DFT results

| compound | symmetry | method | remark | calculated band gap [eV] | experiment |
|---|---|---|---|---|---|
| TiO2 | P6_222 | GW (G0W0 from PBE) | - | 5.50 | TiO2 (anatase, I41/amd): band gap 3.2 eV |
| R8 Si | - | HSE06 | doubtful: the gap is so narrow that the bands may be crossed or inverted | 0.13 | Si (adamantine, Fd-3m): band gap 1.12 eV (300 K) |